First-principles data

1. bare Ru(0001), pentakis(dimethylamido)tantalum adsorbed on a full inhibitor layer of aniline (bound by aniline → C6H6N* + ½ H2; 1.9 per nm²), 1.57 nm² cell: transition-state theory on r2SCAN+rVV10 (remark: not checked against measurements; with estimated vibrations) molecular desorption activation energy from the local Arrhenius slope at 250 °C 1.03 eV, log10 of the frequency factor for molecular desorption in s⁻¹ at 250 °C 19.6, log10[k_des,mol (s⁻¹)] at 150 °C 7.3, log10[k_des,mol (s⁻¹)] at 250 °C 9.7, log10[k_des,mol (s⁻¹)] at 350 °C 11.3